Calculated properties

At the r2SCAN+rVV10 level, the band of the symmetric C-H stretch of CH2 bonded to two C (mixed with the C-H stretch of CH2 bonded to two C; the lower in wavenumber of 2 such; one mode per cell) at the reacting site after the step O-H* + Ir(EtCp)(cod) → O-Ir(cod)* + EtCpH (cod = 1,5-cyclooctadiene) on α-cristobalite SiO2(101) with 4.9 single silanols per nm² (1.6 nm² cell) (remark: such values missed their lab check in r2SCAN+rVV10; the product may have lower forms) shows a vibrational frequency in the harmonic approximation of 2989 1/cm, a ν_anh (Morse estimate) of 2857 1/cm and a harmonic frequency ω of the deuterated analog (D for H) of 2179 1/cm.